Calculated properties

chalcopyrite LiGaTe<sub>2</sub>, point defect Ge<sub>Ga</sub>, 1 in every 10 substituted; r2SCAN; computed largest energy gap near the Fermi level: 0.921 eV; computed ε(lowest unoccupied) − ε(highest occupied): 0.357 eV; vs expt.: undoped LiGaTe2 (chalcopyrite, I-42d): band gap 2.41 eV (single crystal, 298 K)
FeB-type HfSi (Pnma, no. 62), (100) surface, 13.6 Å thin film; WC; electronic DOS in a window of about ±0.2 eV centered on the Fermi energy: 0.468 states/eV per atom
Y<sub>3</sub>LuO<sub>6</sub> (Cm, no. 8); MACE-MPA-0 (machine-learned potential); VRH shear modulus G: 42.47 GPa; E<sub>Hill</sub>: 116.3 GPa; highest Γ-point phonon frequency of the simulation cell: 575.9 1/cm; ν (Hill average): 0.369; polycrystalline P-wave velocity: 5.581 km s⁻¹; speed of sound (shear waves, polycrystal): 2.541 km s⁻¹
CdHgTe<sub>2</sub> (Cm, no. 8); MACE-MPA-0 (machine-learned potential); volume per atom: 36.9 A^3/atom
Ti<sub>4</sub>HgPbC<sub>2</sub> (P-6m2, no. 187), point defect Ge<sub>Pb</sub>, 1 in every 4 substituted; PBEsol; length of lattice vector a: 3.120 angstrom; c lattice constant: 13.77 angstrom; average distance from the dopant site to its 12 nearest neighbors: 3.020 angstrom; ΔV/V (per-atom volumes): -1.802 %
InScN<sub>2</sub> (Pna2<sub>1</sub>, no. 33), (010) surface, 10.6 Å thin film; PBEsol; ionization energy: 4.54 eV
Ti<sub>4</sub>HfRuC<sub>2</sub>N<sub>4</sub> (C2, no. 5); PBE+D3(BJ)-ATM; E<sub>f</sub>: -1.18 eV/atom
zinc blende AlP (F-43m, no. 216); MACE-MPA-0 (machine-learned potential); volume per atom: 20.7 A^3/atom